Compound; Symmetry; Method; E_f [eV per atom]
TlNbV2O8; Pc; DFT-r2SCAN; -2.4
RbPdPS4; I4/mcm, no. 140; r²SCAN+rVV10; -0.7